KBr7 (space group Cmcm)
functional: r²SCAN+rVV10
electron effective mass m*: 7.50 mₑ